Calculated properties

According to rVV10, trigonal Hf1 S4 Ti1 (P-3m1, trigonal) (superlattice period 3 + 3) has an atomic volume of 21.2 A^3/atom.